Calculated properties

We ran PBEsol+DMFT on tetragonal TiAlN2 [P4/mmm] and found that its highest long-lived on-site d-electron moment in the paramagnetic (PM) phase is 0.119 μB, its instantaneous d-shell moment (maximum over sites) is 1.429 μB and its quasi-particle mass in units of the bare band mass is 1.248.
When CaLi2 [Fd-3m] is calculated with r2SCAN+SOC, the calculated band gap Eg is 0.00 eV.
When trigonal Ni2CuAl3 [P-3m1] is calculated with DFT-r2SCAN, the elastic modulus C33 is 333.3 GPa, the elastic modulus C44 is 72.22 GPa, the Voigt-Reuss-Hill Poisson ratio ν_VRH is 0.285, the longitudinal sound velocity vl (polycrystalline) is 6.758 km/s, the speed of sound (shear waves, polycrystal) is 3.703 km/s and the Debye temperature (elastic) is 535.9 K.
We ran AM05 on hexagonal LaSF [P63/mmc] and found that its structural energy difference relative to the P4/nmm form is 39.70 meV atom⁻¹.
We ran DFT-HSE06 on NbMo2 [Fd-3m] and found that its average DOS within approximately ±0.4 eV of the Fermi level is 0.786 states/eV per atom and its highest Γ-point phonon frequency of the simulation cell is 364.0 cm^-1.
When GaBP2 [P3m1] is calculated with PET-OMAD-S (machine-learned potential), the formation energy from the elements is -0.16 eV per atom.
We ran DFT-HSE06 on tetragonal Mg2La3Ag [P4/mmm] (remark: without LO-TO splitting) and found that its highest Γ-point phonon frequency is 204 cm^-1.
We ran HISS on orthorhombic Ga4AlAs2Bi3 [Imm2] and found that its calculated band gap Eg is 0.00 eV.
Experimentally, unstrained SiC (3C, F-43m) has a smallest direct gap of 5.8 eV (X5v-X1c critical point transition, assigned with band calculation, reflectivity). When tetragonal SiC [P42/mnm] (-1.6% biaxial strain in the (001) plane) is calculated with r2SCANh, the calculated direct band gap is 3.514 eV.
When rhombohedral Hf2TiN2 [R-3m] is calculated with OFR2, the formation energy from the elements is -1.62 eV per atom.
We ran DFT-r2SCAN on Mg2Sc2Pd [I4/mmm] and found that its average DOS within approximately ±0.2 eV of the Fermi level is 0.566 states/eV per atom.
When trigonal Ga6PAs2Sb3 [P3m1] is calculated with HISS+SOC (remark: doubtful: the gap is so narrow that the bands may be crossed or inverted), the calculated direct band gap is 0.087 eV.